Calculated properties

Mg3CdTe4 (P-43m), Ag on Mg's site, an ordered alloy by DD-RSH-CAM → d_min(Ag–Te), q = +1 2.77 Å, magnitude of the Ag displacement from its lattice site for defect charge +1 0.09 Å, d_min(Ag–Te), q = 0 2.79 Å, magnitude of the Ag displacement from its lattice site for defect charge 0 0.02 Å, d_min(Ag–Te), q = -1 2.82 Å, magnitude of the Ag displacement from its lattice site for defect charge -1 0.00 Å